{"formula": "reaction Al(N(CH3)2)2(Cp)* → Al(N(CH3)2)(Cp)* + N(CH3)2* on Al/Cu-terminated η2-CuAl(001) (axes b < c < a)", "xc": "rev-vdW-DF2", "remark": "this method missed its lab check", "transition-state energy referenced to the vapor-phase reactant [eV]": -2.44}
{"formula": "alpha-aluminum(III) oxide", "sg": "R-3c", "case": "F–H complex (F_O–H_i), total magnetization (μB): 0 for q = +2, 1 for q = +1, metastable minimum for q = +2", "xc": "DFT-HSE06", "remark": "one charge is never the lowest (negative U); the pair isn't bound at some charges; one vibration describes it poorly; from an extrapolated curve; such values missed their lab check", "dimensionless Huang–Rhys coupling constant S for the defect relaxing in charge state +1 from its charge +2 geometry": 61}
{"formula": "InGaZnO4 in the R3m structure with 11.1% Re occupancy of the Zn positions (dopant density 1.4×10²¹ cm⁻³)", "case": "Ga/Zn layered crystal (distinct Ga and Zn layers), neutral dopant superlattice, pristine r2SCAN lattice constants, dopant site symmetry 1, without spin-orbit coupling", "xc": "TASK on r2SCAN geometries", "remark": "not checked against measurements; another form is close in energy, and other methods may prefer it", "Fermi velocity relative to that of the undoped band, corrected for supercell zone folding": 0.96, "fraction of spectral weight remaining in the unfolded band at the Fermi surface (FS) [%]": 94, "Re band character at E_F [%]": 3.7, "replaced-atom character of the undoped band at the Fermi surface [%]": 0.8}
{"formula": "Ni at the coincidence interface of Ru(0001) with TiN(001)", "case": "one solute atom per 1.01 nm², matched at 16:11 surface cells, rotated by 4.3°, TiN strained by 3.1% and -0.2%", "xc": "DFT-PBEsol", "remark": "the same calculation in r2SCAN missed its lab check; an idealized interface, with no sites tried inside the TiN", "Rice-Wang ΔW_sep per solute, solute retained on the cleaved TiN surface (< 0 embrittling) [eV]": 2.96}
{"formula": "C", "sg": "Fd-3m", "case": "Sn on C's site next to interstitial H, charge +1, nearly C3v symmetry, local vibrational mode: the 2nd highest of 2, a bend or wag of H across its bond to C, 2-fold degenerate", "xc": "DFT-r2SCAN", "vibrational frequency in the harmonic approximation [cm^-1]": 1503, "wavenumber ν̃ in the harmonic approximation from the smaller displacement set of the XC functional comparison [cm^-1]": 1518}
{"formula": "amorphous In-Zn mixed oxide with a molar In-to-Zn ratio of 1:5", "case": "O atom (of a hydroxyl; neighbours Zn at 1.99 Å (which has 4 O), Zn at 2.04 Å (4 O), Zn at 2.07 Å (5 O); H at 0.999 Å; 1.0 Å from the defect) at interstitial H (charge +1; as a hydroxyl; nearest metals Zn at 2.3 Å, Zn at 2.4 Å, Zn at 2.6 Å, Zn at 2.7 Å and Zn at 2.8 Å)", "xc": "DFT-r2SCAN", "remark": "not checked against measurements; a learned potential made the glass; includes a lasting rearrangement of the glass; without the cell's charged background, about 0.2 eV higher per unit of positive charge; with the core hole its sign may differ", "O 1s binding energy shift without final-state effects, relative to the O average in the defect-free film [eV]": 0.27, "initial-state chemical shift of the O 1s XPS binding energy from the same atom's defect-free value [eV]": 0.39}
{"formula": "rhombohedral perovskite lanthanum aluminium oxide", "case": "Hf–Sr complex (Hf_Al–Sr_La), lowest formation energy configuration for each q", "xc": "DFT-HSE06", "remark": "not checked against measurements", "(+/0) CTL above the VBM [eV]": 0.11}
{"formula": "4H-SiC:Se (P63mc, [Se] = 1.3×10²¹ cm⁻³, 2.78% of Si sites)", "case": "dopants: neutral and periodic, site: quasi-cubic, neighbors: 4 C, lattice: undoped r2SCAN, site symmetry: 3m, SOC: off", "xc": "TASK on r2SCAN geometries", "remark": "not checked against measurements; another form is close in energy, and other methods may prefer it; other states lie between the host-like edges", "theoretical change in E_g with doping (host-like valence edge to host-like conduction edge) [eV]": -0.073}
{"formula": "a-InGaZnO (In:Ga:Zn = 3:2:1)", "case": "O atom (bonded to 3 In and 1 Ga; 3.48 Å from the defect) at an O vacancy (charge +2; the missing O was bonded to 3 In; nearest metals In at 2.0 Å, In at 2.3 Å, In at 2.4 Å, Ga at 3.1 Å and Ga at 3.4 Å)", "xc": "LAK on r2SCAN geometries", "remark": "such values missed their lab check; a learned potential made the glass", "C_Q(¹⁷O) [MHz]": -2.32}
{"formula": "4H-carborundum", "case": "Cl–F complex (Cl_C–F_i), C_h site, net magnetic moment 1 μB when the charge is +1 and 0 μB when it is 0", "xc": "DD-r2SCAN", "ΔQ in the one-dimensional configuration coordinate diagram (+1/0) [amu^½ Å]": 0.94, "largest atomic displacement between the +1 and 0 charge states [Å]": 0.12}
{"formula": "H2* → 2 H* over MeCp-covered Rh(111) at a MeCp density of 2.5 nm⁻²", "case": "surface cell area 1.57 nm²", "xc": "harmonic transition-state theory on rev-vdW-DF2", "remark": "this method missed its lab check on clean surfaces' barriers; an adsorbed state may be short-lived; only a state on top of the layer, and a chemisorbed one may have been missed; it may split as it lands; no saddle, as the path falls straight to the products", "log10 of the rate constant of the forward reaction in s⁻¹ at 200 °C": 10.5, "log10 of the rate constant of the forward reaction in s⁻¹ at 300 °C": 10.4, "log10 of the rate constant of the forward reaction in s⁻¹ at 400 °C": 10.4}
{"formula": "inward S diffusion step at the TiSi(210) surface terminated by Si and Ti", "case": "axes b < c < a, 1.0 S atoms/nm², from its most stable site on the surface to that up to 2.15 Å deep", "xc": "RPBE on rescaled rev-vdW-DF2 geometries", "remark": "not checked against measurements; the saddle leads to a state with a displaced host atom", "effective barrier for the overall process, ZPE not included [eV]": 3.97}
{"formula": "aqueous oxidation of the Si-Si bond of Si(OH)3-SiH2CH3 (a cluster model of carbon-doped silicon) by HO2⁻", "case": "3 additional explicit water molecules, 1 M etchant, stepwise oxidation", "xc": "ωB97M-V/C-PCM//B3LYP-D4", "remark": "this method missed its lab check", "reactant-complex free energy at 25 °C, referenced to the free reactants [kJ mol⁻¹]": -16.4, "Gibbs free energy change at 25 °C from the separated reactants to transition state 1 (Si-O bond-forming step) [kJ mol⁻¹]": 21.0, "Gibbs energy of the addition intermediate at 25 °C measured from the isolated reactants [kJ mol⁻¹]": -2.9, "Gibbs free energy of TS2 (Si–O formation, Si–Si and O–O cleavage, H transfer) relative to the separated reactants at 25 °C [kJ mol⁻¹]": 20.9, "ΔG(separated reactants → product complex) at 25 °C [kJ mol⁻¹]": -575.7}
{"formula": "a-InGaZnO (In:Ga:Zn = 1:4:1)", "case": "O atom (bonded to 2 Ga and 1 Zn; 3.97 Å from the defect) at interstitial H (charge +1; as a hydroxyl; nearest metals Ga at 2.3 Å, Zn at 2.4 Å, Zn at 2.4 Å, Ga at 2.7 Å and Ga at 3.0 Å)", "xc": "DFT-r2SCAN", "remark": "not checked against measurements; a learned potential made the glass; without the cell's charged background, about 0.2 eV higher per unit of positive charge; with the core hole its sign may differ", "O 1s binding energy shift without final-state effects, relative to the O average in the defect-free film [eV]": 0.24, "initial-state chemical shift of the O 1s XPS binding energy from the same atom's defect-free value [eV]": 0.14}
{"formula": "clean Mo(110) surface", "case": "surface Mo atom (bonded to H and 10 Mo, and to Si of the adsorbate; level with the adsorbate-free surface's top heavy atom; one of 2 alike) beside intact adsorbed SiH2(NEt2)2, θ = 0.65 nm⁻²", "xc": "RPBE ΔSCF on r2SCAN+rVV10 geometries", "remark": "its lab check passed, but had no case like this; at best metastable, as a reacted form is lower", "Mo 3d5/2 BE (vs. E_F, one-point calibration to experiment) [eV]": 227.56, "Mo 3d5/2 BE shift from the substrate signal [eV]": -0.34}
{"formula": "gaseous V(O)H", "case": "name: hydridooxovanadium", "xc": "G0W0@ωB97X-D3(BJ)//ωB97X-D3(BJ)", "remark": "not checked against measurements", "binding energy of the occupied level numbered 1 from the HOMO, degenerate sets counted once [eV]": 8.5, "binding energy of the occupied level numbered 2 from the HOMO, degenerate sets counted once [eV]": 8.8, "binding energy of the occupied level numbered 3 from the HOMO, degenerate sets counted once [eV]": 10.1, "binding energy of the occupied level numbered 4 from the HOMO, degenerate sets counted once [eV]": 10.2, "binding energy of the occupied level numbered 5 from the HOMO, degenerate sets counted once [eV]": 12.3, "binding energy of the occupied level numbered 6 from the HOMO, degenerate sets counted once [eV]": 12.5}
{"formula": "fluorinated wurtzite ZnO(10-10) with 11.9 F per nm²", "case": "In atom (in C2H6In; bonded to 2 C, and to O and F of the surface) of reacted InMe3 (split into C2H6In (on F and O) and CH3 (on Zn)), θ = 0.75 nm⁻²", "xc": "r2SCAN on r2SCAN+rVV10 geometries", "remark": "the surface is metastable, as it has a lower form; other products may be lower", "ground-state QTAIM charge of In [e]": 1.40, "final-state partial charge on In from Bader analysis, including the charge of the core hole [e]": 1.80, "core-hole-induced increase in the adsorbate's Bader electron count (overestimates CT)": 0.21}
{"formula": "Ge DB (back bonds: 2 Ge, 1 O) + H near the GeO2/Ge(001) interface", "case": "in the germanium, 0.8 Å away from interface 1", "xc": "DFT-HSE06", "remark": "one site in one model", "total spin magnetic moment (q = 0) [μ_B]": 0.00}
{"formula": "a-InGaZnO (In:Ga:Zn = 3:1:1)", "case": "In atom (neighbours O at 2.09, 2.12, 2.17, 2.24 and 2.25 Å; nearest metal Ga at 2.97 Å; 6.62 Å from the defect) at an O vacancy holding one H (charge 0; as H on metal; the missing O was bonded to 2 In and 2 Zn; nearest metals Zn at 1.9 Å, In at 2.3 Å, In at 2.3 Å, Zn at 2.5 Å and Zn at 3.1 Å)", "xc": "DFT-r2SCAN", "remark": "a learned potential made the glass; it may ionize in a larger cell; this form is never the stable one in HSE06", "local s spin magnetization inside the PAW sphere [electrons]": 0.004, "p-projected spin density integrated over the atomic PAW sphere [electrons]": 0.001, "on-site d spin population (PAW sphere) [electrons]": 0.000}
{"formula": "amorphous In-Ga mixed oxide with a molar In-to-Ga ratio of 1:2", "case": "O atom (bonded to 1 In and 3 Ga; 2.81 Å from the defect) at interstitial H (charge +1; as a hydroxyl; nearest metals Ga at 2.4 Å, In at 2.6 Å, In at 2.7 Å, In at 2.9 Å and Ga at 3.1 Å)", "xc": "DFT-r2SCAN", "remark": "not checked against measurements; a learned potential made the glass; without the cell's charged background, about 0.2 eV higher per unit of positive charge; with the core hole its sign may differ", "O 1s binding energy shift without final-state effects, relative to the O average in the defect-free film [eV]": 0.27, "initial-state chemical shift of the O 1s XPS binding energy from the same atom's defect-free value [eV]": 0.16}
{"formula": "AlN(0001), with three F for every four top Al atoms", "case": "surface Al atom (bonded to 3 N; 2.0 Å below the adsorbate-free surface's top heavy atom) beside intact adsorbed HNMe2, coverage 1.00 per nm²", "xc": "r2SCAN on r2SCAN+rVV10 geometries", "remark": "the slab has an unscreened polarization field; a bond of the surface opens", "ground-state QTAIM charge of Al [e]": 2.37, "final-state partial charge on Al from Bader analysis, including the charge of the core hole [e]": 2.56}
{"formula": "bilayer of GaSe-type GaInSe2 (Se-Ga-In-Se from the bottom) on SnSe2 midway between AbC AccA and AbC BaaB stacking", "case": "stacking written from the bottom layer up, anion sites capitalized, lattice mismatch fully accommodated by strain", "xc": "optB86b-vdW", "remark": "not checked against measurements", "electrostatic potential jump from the vacuum below to the vacuum above [mV]": -149.9}
{"formula": "elemental silicon", "sg": "Fd-3m", "case": "vacancy-type Frank partial with interstitial Ni at its core,, Burgers vector 1/3⟨111⟩, line along ⟨110⟩, fault plane (111), core structure: 5/7 ring, with every atom fourfold, one defect per 15.4 Å of line", "xc": "HSE06 on r2SCAN geometries", "remark": "the same calculation in r2SCAN missed its lab check", "segregation energy to the dislocation for charge state 0, sign chosen so that positive means attraction [eV]": 0.66}
{"formula": "bare NiAl(110)", "case": "ordered monolayer of the alcohol C8H18O (R-OH → RO* + ½ H2, R = octyl)", "xc": "optB88-vdW on rev-vdW-DF2 geometries", "remark": "this kind of calculation missed its lab check", "surface coverage giving the lowest energy per molecule, out of 3.46 and 4.33 [molecules/nm²]": 4.33}